Relaxed structures from a DFT study of interstitial O near the interface of amorphous La2O3 on amorphous SiO2

They can include metastable forms and reference structures, such as a clean host or a free molecule. Learned potentials proposed many of the starting structures, and made any amorphous part.

A periodic cell (La36O125Si35, charge -2), relaxed in HSE06:
196
Lattice="11 0 0 0 11 0 0 0 26.0342" pbc="T T T"
O 1.328 5.381 0.009
La 4.894 10.384 0.074
Si 1.363 3.808 0.155
O 0.969 8.065 0.199
O 5.619 8.019 0.28
La 1.295 0.752 0.428
O 7.396 10.704 0.543
La 8.699 2.922 0.841
O 9.938 0.363 0.853
O 0.108 3.144 0.92
O 2.726 3.28 0.924
La 10.313 6.396 0.939
O 3.002 10.375 1.039
La 2.797 7.006 1.419
O 6.146 3.279 1.563
O 8.825 4.89 2.259
O 5.373 10.59 2.406
O 9.437 8.144 2.528
La 7.212 8.963 2.519
O 0.909 6.143 2.634
O 1.225 0.768 2.821
La 6.503 5.304 2.841
O 8.586 1.985 2.902
O 4.125 5.678 2.915
La 10.047 0.024 3.347
La 2.713 3.813 3.415
O 2.872 8.304 3.367
La 6.334 1.516 3.485
La 3.11 10.629 3.462
O 4.075 2.183 4.045
O 6.377 7.462 4.069
La 9.581 3.823 4.319
La 0.043 7.467 4.279
O 7.853 10.217 4.343
O 6.973 4.031 4.564
O 0.224 9.694 4.919
O 0.982 3.574 4.973
La 3.998 7.125 4.959
O 10.086 1.584 5.093
O 3.554 4.877 5.572
O 9.968 5.758 5.63
O 6.325 1.449 5.792
O 2.916 10.704 5.874
La 1.146 1.492 6.044
O 1.781 7.306 6.066
La 7.327 8.611 6.135
La 5.333 3.523 6.22
La 8.454 1.058 6.606
La 1.453 5.089 6.844
O 5.148 8.252 6.873
La 1.304 9.393 6.996
O 8.77 3.178 7.532
O 10.56 0.086 7.63
O 8.886 7.988 7.722
O 7.313 10.331 7.676
La 4.791 10.664 7.709
La 8.814 5.665 7.788
O 1.381 2.81 7.887
O 6.299 5.007 7.951
O 4.954 2.118 8.256
O 10.926 5.357 8.632
O 2.627 10.401 8.567
O 2.954 5.406 8.788
La 4.811 6.876 9.055
La 6.976 3.07 9.219
La 9.34 9.826 9.161
La 3.119 2.927 9.504
La 10.477 3.011 9.457
O 4.971 9.398 9.781
O 8.683 1.435 9.97
O 8.631 4.533 10.076
O 0.256 8.867 10.397
La 1.278 6.185 10.456
O 1.21 3.821 10.742
O 6.436 6.82 10.74
La 2.621 9.921 10.739
O 3.227 7.425 10.936
O 2.67 1.359 11.143
O 8.477 9.873 11.381
O 6.417 2.771 11.469
O 4.011 3.998 11.619
La 6.327 8.976 11.582
La 7.996 5.551 12.038
La 8.214 1.232 12.166
Si 5.325 3.478 12.432
O 10.464 6.488 12.351
O 5.815 0.107 12.503
O 10.756 1.942 12.566
La 2.021 2.916 12.716
La 10.264 8.942 12.658
O 1.728 5.49 12.934
O 1.49 9.916 12.906
O 5.991 4.784 13.079
La 4.062 6.346 13.064
O 8.587 3.54 13.246
O 4.707 2.327 13.468
Si 0.365 5.996 13.615
O 8.347 7.67 13.555
Si 5.019 0.744 13.731
O 5.832 7.841 13.711
O 9.714 10.97 13.86
Si 10.661 1.246 14.025
O 3.609 0.02 14.112
Si 2.04 10.589 14.248
O 10.651 4.784 14.418
O 1.234 1.01 14.49
Si 9.405 3.737 14.602
O 0.564 7.294 14.636
O 3.157 7.781 14.561
Si 7.153 7.835 14.629
O 3.7 4.835 14.813
O 6.06 0.66 14.979
O 10.046 2.326 15.094
Si 1.865 8.014 15.406
O 7.266 9.272 15.412
O 1.617 9.638 15.494
O 8.453 4.32 15.767
O 7.215 6.67 15.79
Si 6.688 10.627 16.039
Si 4.293 4.87 16.263
O 5.867 4.445 16.366
Si 7.292 5.197 16.457
O 7.894 0.4 16.786
O 1.963 7.524 16.972
O 4.289 6.306 17.063
O 5.507 10.324 17.095
O 3.356 3.91 17.186
O 0.994 2.701 17.76
Si 3.277 7.241 17.877
O 7.747 5.227 18.048
Si 8.294 1.143 18.14
Si 2.467 3.16 18.243
O 9.897 1.26 18.253
O 7.638 2.613 18.291
O 4.03 8.596 18.334
Si 5.199 9.66 18.516
O 3.307 1.836 18.627
Si 10.802 2.467 18.827
Si 8.252 3.974 18.933
O 9.869 3.79 18.97
O 6.586 8.996 19.093
O 2.858 6.566 19.289
O 7.775 0.303 19.414
O 2.088 4.09 19.53
O 4.746 10.825 19.559
Si 3.714 0.998 19.927
Si 7.646 9.821 20
O 9.131 9.182 20.162
O 0.399 2.058 20.285
Si 2.623 5.378 20.33
O 2.389 0.305 20.536
O 7.76 4.106 20.471
O 4.344 2.076 20.975
O 3.988 4.815 21.014
O 0.456 8.226 21.085
Si 1.062 0.924 21.231
Si 10.287 9.32 21.307
O 6.955 9.956 21.44
O 10.945 10.781 21.372
O 1.614 5.926 21.492
Si 4.41 3.47 21.799
Si 7.492 3.798 22.019
Si 1.468 7.44 22.083
O 3.006 8.016 22.097
O 5.905 3.714 22.311
O 8.104 2.379 22.541
O 1.585 1.531 22.632
O 9.535 9.089 22.702
O 8.074 5.008 22.902
Si 6.372 10.028 22.899
O 4.813 9.646 23.05
O 3.491 3.326 23.129
Si 3.943 8.31 23.369
O 6.444 0.517 23.508
O 0.943 7.673 23.593
Si 2.49 2.2 23.796
O 4.981 7.147 23.777
O 7.194 8.999 23.833
Si 7.583 1.626 23.894
Si 8.761 8.607 23.998
O 8.948 7.044 24.246
Si 8.246 5.587 24.397
O 8.815 0.827 24.595
O 1.415 2.978 24.735
O 3.08 8.612 24.713
O 0.986 10.233 24.671
O 3.429 1.347 24.796
Si 1.38 8.719 24.834
O 6.956 2.634 24.951
O 6.799 5.843 25.119
Si 5.456 6.763 25.309
O 9.166 4.782 25.389
O 9.271 9.3 25.35
La 4.857 3.456 25.8
O 4.403 5.729 25.938
Si 8.838 10.78 25.885

A periodic cell (La36O124Si35), relaxed in r2SCAN:
195
Lattice="11 0 0 0 11 0 0 0 26.0342" pbc="T T T"
Si 1.357 3.898 0.04
La 4.901 10.45 0.039
O 5.719 8.097 0.239
O 0.936 8.204 0.312
La 1.335 0.868 0.447
O 7.407 10.835 0.544
La 8.709 2.991 0.737
O 9.969 0.439 0.781
O 2.727 3.355 0.8
O 0.112 3.301 0.886
La 10.318 6.45 0.866
O 3.014 10.446 1.065
La 2.805 7.037 1.354
O 6.094 3.274 1.504
O 8.774 4.989 2.145
La 7.25 8.988 2.439
O 5.384 10.563 2.41
O 9.523 8.311 2.545
O 0.895 6.102 2.553
O 8.597 2.045 2.813
La 6.46 5.322 2.76
O 1.291 0.925 2.9
O 4.101 5.735 2.892
La 10.05 0.042 3.254
La 2.724 3.824 3.288
La 6.348 1.542 3.4
O 2.71 8.293 3.364
La 3.138 10.619 3.458
O 6.399 7.492 4
O 4.048 2.186 4.054
La 9.644 3.912 4.169
La 0.205 7.58 4.186
O 7.911 10.28 4.331
O 6.957 4.04 4.518
O 1.001 3.656 4.836
La 4.018 7.15 4.931
O 0.324 9.853 4.894
O 10.112 1.66 5.002
O 3.587 4.92 5.568
O 10.014 5.79 5.593
O 6.297 1.412 5.743
La 1.237 1.498 5.75
O 3.011 10.681 5.947
La 7.423 8.539 6.047
O 1.817 7.354 6.066
La 5.335 3.483 6.171
La 8.457 1.001 6.434
La 1.445 5.113 6.733
O 5.266 8.18 6.825
La 1.311 9.429 7.045
O 8.735 3.094 7.551
O 7.385 10.3 7.62
O 10.596 0.192 7.709
O 1.514 2.773 7.688
La 8.812 5.604 7.742
La 4.863 10.566 7.651
O 8.892 7.928 7.765
O 6.275 4.955 8.026
O 5.018 2.024 8.279
O 10.921 5.221 8.573
O 2.797 9.974 8.639
O 2.911 5.395 8.819
La 4.845 6.797 9.005
La 10.573 2.778 9.146
La 9.311 9.82 9.143
La 7.02 2.962 9.248
La 3.167 2.943 9.366
O 5.184 9.136 9.761
O 8.866 1.356 10.025
O 8.575 4.536 10.106
La 1.176 6.073 10.413
O 0.147 8.578 10.486
O 1.142 3.67 10.71
O 2.628 1.228 10.913
La 2.849 9.822 10.859
O 6.141 6.58 11.077
O 3.2 7.285 11.085
O 8.51 9.823 11.398
O 4.167 3.825 11.508
O 6.526 2.429 11.561
La 6.374 8.863 11.647
La 8.045 5.357 12.101
La 8.512 1.144 12.223
Si 5.384 3.197 12.401
O 4.85 10.561 12.394
La 1.988 2.599 12.566
O 10.656 6.256 12.617
La 10.3 8.756 12.628
La 4.253 6.118 12.751
O 0.006 1.449 12.987
O 1.573 9.706 13.056
O 8.849 3.371 13.224
O 6.002 4.466 13.183
O 1.954 5.078 13.165
O 8.19 7.61 13.334
O 4.612 2.103 13.377
Si 4.754 0.494 13.682
Si 0.577 5.634 13.801
O 5.681 7.725 13.859
O 9.51 10.683 14.017
Si 10.607 0.784 14.425
O 3.362 0.209 14.472
Si 2.072 10.21 14.492
O 6.129 0.343 14.575
Si 7.133 7.752 14.565
Si 9.471 3.496 14.698
O 10.775 4.491 14.651
O 0.955 6.851 14.876
O 0.895 0.115 15.193
O 9.96 2.048 15.277
O 3.531 6.36 15.389
O 2.527 8.905 15.36
O 7.359 9.144 15.384
O 8.303 4.105 15.669
O 7.419 6.586 15.664
Si 2.234 7.368 15.718
Si 6.718 10.53 15.864
O 5.656 4.755 16.158
Si 7.253 5.14 16.337
Si 4.246 5.417 16.566
O 7.824 0.404 16.665
O 3.121 4.305 16.924
O 5.46 10.271 16.854
O 2.089 7.318 17.334
O 0.974 2.901 17.709
O 4.489 6.409 17.824
O 7.61 5.176 17.934
Si 8.292 1.161 18.008
O 9.901 1.341 18.104
O 7.574 2.606 18.144
Si 2.387 3.545 18.15
Si 3.343 7.431 18.374
Si 5.192 9.893 18.395
O 3.922 8.916 18.473
O 3.409 2.383 18.606
Si 10.761 2.561 18.736
O 9.766 3.839 18.895
Si 8.144 3.953 18.854
O 6.532 9.177 19.009
O 4.836 0.235 19.232
O 7.855 0.371 19.34
O 1.978 4.555 19.36
Si 3.767 1.312 19.76
O 2.883 6.955 19.822
Si 7.6 9.929 19.98
O 2.432 0.537 20.243
O 0.384 2.188 20.195
O 9.045 9.221 20.212
O 7.609 4.069 20.376
Si 2.523 5.546 20.514
O 4.403 2.171 20.983
Si 1.107 1.014 21.06
O 3.861 4.832 21.067
O 0.042 10.814 21.145
O 0.33 8.217 21.183
Si 10.255 9.419 21.298
O 6.815 10.123 21.372
O 1.497 5.944 21.714
Si 4.399 3.536 21.847
Si 7.455 3.822 21.958
Si 1.338 7.495 22.232
O 2.862 8.107 22.225
O 8.027 2.371 22.44
O 5.881 3.857 22.363
O 1.64 1.544 22.496
O 9.544 9.414 22.738
O 8.152 5.013 22.777
Si 6.301 10.097 22.87
O 4.748 9.701 23.085
O 3.492 3.339 23.176
Si 3.871 8.375 23.441
O 6.383 0.565 23.542
Si 2.454 2.186 23.749
O 0.821 7.775 23.735
O 7.167 9.039 23.73
Si 7.572 1.657 23.838
O 4.91 7.197 23.795
Si 8.75 8.709 23.928
O 8.987 7.132 24.001
Si 8.313 5.669 24.247
O 8.808 0.848 24.524
O 1.35 2.973 24.663
O 0.964 10.349 24.714
O 3.373 1.325 24.763
O 3.04 8.669 24.816
O 7.006 2.718 24.882
Si 1.333 8.834 24.927
O 6.867 5.939 24.972
O 9.228 4.885 25.27
Si 5.53 6.828 25.279
O 9.187 9.311 25.361
La 4.875 3.499 25.671
Si 8.841 10.841 25.847
O 1.369 5.474 25.886
O 4.543 5.777 26

A periodic cell (La72O249Si70), relaxed in HSE06:
391
Lattice="11 11 0 -11 11 0 0 0 26.0342" pbc="T T T"
O 4.581 16.749 0.007
Si 1.339 3.879 0.09
La -6.073 10.419 0.105
La 4.883 10.42 0.101
Si 1.38 14.871 0.05
O -5.304 8.088 0.275
O 5.685 8.078 0.278
O 0.978 8.172 0.334
O 0.964 19.158 0.336
La -9.665 11.862 0.464
La 1.331 11.867 0.478
O -3.575 10.779 0.625
O 7.401 10.804 0.583
La -2.304 2.997 0.768
O -1.019 11.41 0.848
O 9.965 11.408 0.819
La -2.269 13.984 0.789
O 0.113 14.255 0.84
O 0.097 3.252 0.911
O 2.708 3.346 0.854
La -0.684 6.458 0.906
O 2.722 14.327 0.851
La -0.663 17.408 0.887
O -7.962 10.505 1.091
O 2.995 10.456 1.109
La 2.802 6.991 1.391
La 2.822 17.989 1.39
O 6.135 14.261 1.537
O -4.925 14.286 1.559
O -2.22 4.967 2.187
O -2.182 15.901 2.221
O 5.362 10.565 2.444
La -3.749 8.966 2.528
La 7.243 8.974 2.479
O -5.601 10.568 2.458
O -1.569 19.11 2.484
O 0.897 6.114 2.59
O -1.486 8.254 2.563
O 0.937 17.103 2.579
La -4.538 5.288 2.821
O 8.596 13.041 2.846
La -4.506 16.336 2.769
O 4.125 5.706 2.92
O -9.711 11.891 2.935
O 1.288 11.943 2.938
O -2.411 13.016 2.856
O 4.094 16.661 2.937
La 2.752 3.822 3.338
O -8.13 8.293 3.338
La -0.944 11.022 3.304
La 10.066 11.066 3.275
La 2.677 14.8 3.341
O 2.772 8.267 3.379
La 6.339 12.523 3.401
La -4.659 12.556 3.405
La -7.859 10.59 3.464
La 3.089 10.582 3.481
O -4.631 7.457 4.048
O 6.391 7.487 4.035
O -6.92 13.22 4.134
O 4.113 13.263 4.081
La -1.352 3.889 4.181
La 0.19 7.553 4.21
La 0.048 18.458 4.187
O 7.941 10.22 4.345
La -1.48 14.828 4.289
O -3.061 10.184 4.408
O -4.061 15.096 4.53
O -4.018 4.052 4.577
O 0.434 9.822 4.822
O 0.254 20.708 4.797
O 1.012 3.649 4.86
La -7.029 7.085 4.939
La 4.032 7.112 4.941
O 0.933 14.62 4.892
O -0.868 1.64 5.026
O -0.938 12.578 5.066
O 3.569 4.903 5.589
O -0.972 5.753 5.618
O 3.53 15.865 5.61
O -1.074 16.782 5.624
O 6.32 12.389 5.729
O -4.585 12.494 5.708
La 1.249 1.525 5.788
La 1.18 12.486 5.803
O -8.075 10.706 5.947
O 3.027 10.736 5.968
O 1.741 18.278 5.994
O 1.812 7.323 6.067
La -3.693 8.514 6.107
La 7.386 8.544 6.085
La 5.306 14.432 6.143
La -5.677 14.469 6.157
La 8.46 11.986 6.441
La -2.557 11.935 6.538
La 1.433 5.111 6.752
O 5.237 8.19 6.843
La 1.411 16.081 6.756
O -5.848 8.146 6.9
La 1.231 20.371 6.914
La 1.386 9.418 7.006
O -2.255 14.11 7.52
O -2.301 3.054 7.574
O 7.364 10.312 7.64
O -0.405 10.968 7.636
O 1.467 2.764 7.737
La -2.212 5.554 7.713
O -3.733 10.247 7.652
La 4.86 10.567 7.668
O 10.547 11.055 7.657
O 1.413 13.74 7.748
O -2.249 7.842 7.785
La -6.237 10.494 7.767
La -2.214 16.614 7.767
O -2.165 18.924 7.807
O -4.762 4.928 8.043
O -4.73 15.955 8.04
O -6.036 13.014 8.262
O 4.984 13.017 8.262
O -0.104 5.219 8.586
O -8.322 9.802 8.571
O -0.093 16.259 8.602
O 2.814 9.976 8.654
O 2.897 5.387 8.832
O 2.895 16.354 8.831
La -6.213 6.735 9.007
La 4.821 6.788 9.042
La -1.657 9.68 9.115
La -0.464 2.847 9.203
La 9.286 9.819 9.154
La -0.504 13.867 9.224
La -4.008 13.961 9.187
La 6.982 13.959 9.227
La -7.864 13.94 9.38
La 3.12 13.894 9.36
O 5.173 9.12 9.805
O -5.986 9.228 9.874
O -2.201 12.344 9.935
O 8.887 12.344 10.043
O -2.444 4.505 10.095
O -2.396 15.509 10.084
La 1.162 6.079 10.42
O 0.09 8.454 10.446
La 1.167 17.021 10.448
O 0.194 19.693 10.546
O 1.133 3.644 10.729
La -8.438 9.703 10.747
O 1.141 14.664 10.725
La 2.906 9.827 10.862
O -8.372 12.159 10.897
O 2.652 12.215 10.924
O -4.899 6.56 11.04
O 6.109 6.554 11.085
O 3.174 7.282 11.085
O 3.139 18.236 11.083
O -2.458 9.711 11.314
O 8.483 9.818 11.431
O 6.506 13.397 11.536
O -4.422 13.765 11.511
O -6.915 14.85 11.548
O 4.154 14.795 11.49
La -4.616 8.869 11.598
La 6.378 8.823 11.676
La -2.996 5.368 12.062
La -2.581 12.098 12.144
La -3.05 16.26 12.081
La 8.49 12.158 12.201
O 4.879 10.534 12.42
Si 5.371 14.17 12.378
Si -5.65 14.293 12.403
O -4.767 11.095 12.477
La 2.013 2.548 12.565
O -0.322 6.262 12.626
La -0.726 8.73 12.602
La 2.006 13.586 12.576
O -0.307 17.293 12.624
La 4.251 17.09 12.725
La -0.758 19.757 12.685
La 4.186 6.151 12.792
O 1.553 9.67 13.016
O 0.044 12.489 12.975
O 0.009 1.5 13.063
O -9.499 9.622 13.054
O 5.988 15.449 13.14
O -2.188 3.413 13.179
O 1.944 5.042 13.203
O -2.186 14.339 13.23
O 1.953 16.057 13.179
O -6.334 13.085 13.325
O -5.112 15.54 13.264
O -2.828 7.575 13.363
O 4.616 13.083 13.372
O -2.831 18.543 13.351
O -7.073 10.55 13.559
Si -5.789 11.567 13.595
Si 4.738 11.476 13.695
Si 0.573 5.622 13.818
O -5.347 7.737 13.77
Si 0.585 16.64 13.81
O 5.673 7.709 13.876
O -1.497 10.709 13.909
O 9.484 10.721 14.033
Si -8.496 10.065 14.194
O 3.311 11.204 14.423
Si -0.408 11.794 14.37
Si -0.492 0.872 14.461
Si -3.927 7.792 14.542
Si 2.034 10.184 14.453
O -0.264 4.498 14.648
Si 7.121 7.72 14.585
O 6.074 11.332 14.635
O -0.256 15.509 14.634
Si -1.604 3.566 14.663
Si -1.543 14.487 14.69
O 0.958 6.82 14.909
O -8.967 11.504 14.908
O 1.003 17.854 14.883
O -5.022 11.585 15.013
O -8.245 8.838 15.213
O 0.848 11.07 15.151
O -1.219 2.107 15.272
O 2.513 8.888 15.321
O -3.745 9.246 15.252
O -1.043 13.039 15.26
O 3.529 6.351 15.43
O 7.356 9.138 15.363
O -10.281 11.231 15.439
O 3.556 17.299 15.404
O -2.748 4.25 15.596
O -3.721 6.699 15.737
Si 2.231 7.364 15.737
O -2.699 15.108 15.672
O -3.595 17.588 15.72
Si 2.307 18.363 15.685
Si 6.701 10.502 15.89
Si -4.315 10.532 16.015
O 5.652 15.748 16.23
O -5.335 15.754 16.225
Si -3.776 5.22 16.366
Si -3.735 16.129 16.378
Si 4.251 5.414 16.608
Si 4.237 16.398 16.618
O 7.799 11.388 16.689
O -3.126 11.281 16.81
O 5.467 10.199 16.892
O 3.136 4.297 16.972
O -5.495 10.101 17.025
O 3.107 15.3 16.985
O 2.13 18.433 17.292
O 2.093 7.361 17.351
O 1.013 2.857 17.735
O 0.981 13.852 17.75
O -3.35 5.197 17.944
O 4.477 6.417 17.857
O 4.458 17.414 17.859
Si 8.295 12.163 18.012
O -3.355 16.132 17.97
O -1.095 1.333 18.095
Si -2.672 12.114 18.104
O 7.603 13.62 18.145
Si 2.415 3.512 18.186
O -1.068 12.295 18.183
O -3.386 13.563 18.191
Si 2.387 14.501 18.192
Si 3.333 7.434 18.406
Si 5.211 9.867 18.443
Si 3.316 18.433 18.412
O 3.935 8.904 18.554
Si -5.792 9.833 18.572
O 3.426 13.344 18.604
O -7.553 13.358 18.633
Si -0.223 2.539 18.737
O -7.076 8.882 18.67
Si -0.215 13.524 18.798
O -1.192 3.837 18.86
Si -2.811 3.964 18.851
Si -2.828 14.914 18.901
O -1.208 14.8 18.952
O 6.556 9.166 19.055
O -4.462 9.135 19.212
O -6.146 11.216 19.331
O 4.868 11.225 19.252
O 7.868 11.375 19.346
O 1.994 4.505 19.406
O -3.122 11.36 19.445
O 1.962 15.468 19.426
O 2.839 6.932 19.831
Si -7.218 12.309 19.812
Si 3.797 12.299 19.775
O 2.765 17.895 19.801
Si 7.629 9.938 20.001
Si -3.362 9.927 20.102
O 0.361 2.165 20.21
O 9.076 9.237 20.223
O -1.921 9.212 20.287
O 2.472 11.523 20.275
O -8.564 11.554 20.288
O 0.412 13.153 20.253
O -3.297 4.076 20.387
O -3.359 15.023 20.425
Si 2.522 5.525 20.54
Si 2.478 16.504 20.55
O -6.6 13.186 21.026
O 4.428 13.188 20.974
O 3.875 4.846 21.093
Si -9.894 12.023 21.096
Si 1.156 11.987 21.107
O 3.831 15.835 21.115
O 0.345 8.189 21.232
O 0.101 10.783 21.21
O 0.347 19.214 21.211
O 0.065 21.807 21.198
Si -0.725 20.415 21.323
Si -0.707 9.404 21.364
O 6.858 10.146 21.395
O -4.102 10.19 21.499
O 1.509 5.92 21.751
O 1.467 16.921 21.753
Si 4.43 14.541 21.853
Si -6.598 14.553 21.882
Si -3.502 3.837 21.966
Si -3.542 14.796 22.009
O 2.882 8.088 22.239
O 2.879 19.061 22.248
Si 1.364 7.471 22.267
O 5.918 14.896 22.305
Si 1.344 18.478 22.259
O -5.115 14.864 22.39
O 1.709 12.513 22.534
O -9.369 12.576 22.525
O -3.009 13.341 22.523
O 8.038 13.385 22.479
O -2.817 5.018 22.81
O -1.423 9.412 22.799
O -2.839 15.984 22.827
O -1.454 20.396 22.751
Si 6.318 10.104 22.881
Si -4.678 10.08 22.962
O -6.228 9.661 23.103
O 4.765 9.7 23.061
O 3.582 14.292 23.21
O -7.51 14.364 23.206
Si 3.889 8.386 23.446
Si -7.121 8.348 23.466
O 6.396 11.566 23.561
O 7.17 9.039 23.74
O -4.629 11.526 23.686
O -6.094 7.169 23.836
O 4.918 7.208 23.816
O 0.864 7.765 23.769
O -3.808 9.007 23.792
Si -8.548 13.213 23.777
Si 2.521 13.162 23.781
O 0.835 18.772 23.758
Si -3.449 12.642 23.931
Si 7.565 12.67 23.87
Si -2.252 19.704 23.943
O -1.967 7.126 24.039
Si -2.221 8.698 23.979
O -2.023 18.127 24.021
Si -2.667 5.675 24.279
Si -2.701 16.671 24.284
O -2.203 11.851 24.618
O 8.793 11.874 24.585
O 1.349 2.987 24.697
O 1.418 13.969 24.667
O -7.95 8.665 24.833
O 3.068 8.701 24.82
O -10.026 10.325 24.775
O 0.973 10.336 24.771
O 3.412 12.309 24.821
O -7.633 12.357 24.79
O 6.982 13.728 24.905
O -4.105 5.975 24.995
Si 1.364 8.826 24.96
O -4.013 13.708 24.965
O -4.144 16.952 25
Si 1.349 19.811 24.962
O -1.777 4.889 25.32
Si -5.46 6.818 25.314
Si 5.512 6.823 25.301
O -1.805 15.898 25.329
O -1.792 9.302 25.409
O 9.183 9.32 25.364
La -6.148 14.484 25.734
La 4.872 14.475 25.746
Si -2.151 10.816 25.919
Si 8.829 10.834 25.881
O 1.39 16.444 25.918
O 1.341 5.453 25.957
O 4.521 5.762 25.996
